DFT results

MACE-MPA-0 (machine-learned potential) run on HfSn3Zr4C2 [Fmmm] finished: compression modulus = 96 GPa
PET-MAD-S 1.6 (machine-learned potential) run on CaAs2O6 [C2/m] finished: compression modulus = 35 GPa
HSE06 hybrid DFT run on YZrSb [P4/nmm] finished: compression modulus = 88 GPa
rVV10 run on ScSiTe3 [P-31m] finished: compression modulus = 28 GPa
DFT (PBEsol) run on MgV2Ga4 [I4/mmm] finished: compression modulus = 119 GPa
MACE-MPA-0 (machine-learned potential) run on CuPdP [F-43m] finished: compression modulus = 115 GPa
r2SCAN meta-GGA run on A15 Mo3Sn [Pm-3n] finished: compression modulus = 231 GPa
PET-OMat-S (machine-learned potential) run on BaAu2SnSe4 [I222] finished: compression modulus = 25 GPa
HSE06 hybrid DFT run on Zr3InB [Pm-3m] finished: compression modulus = 123 GPa
PET-OMat-S (machine-learned potential) run on CdHgZnSe3 [Cm] finished: compression modulus = 46 GPa
DFT (PBEsol) run on ZrTaMo2 [Fm-3m] finished: compression modulus = 203 GPa
MACE-MPA-0 (machine-learned potential) run on YCd2SbO6 [R3] finished: compression modulus = 139 GPa
PET-MAD-S 1.6 (machine-learned potential) run on Ca6STeSe4 [C2/m] finished: compression modulus = 50 GPa
HSE06 hybrid DFT run on SnVAsO6 [P312] (remark: not the ground state) finished: compression modulus = 225 GPa
PET-MAD-S 1.6 (machine-learned potential) run on Zn2InAl2 [I4/mmm] finished: compression modulus = 63 GPa
SevenNet-l3i5 (machine-learned potential) run on MgZr4Zn [P4/mmm] finished: compression modulus = 77 GPa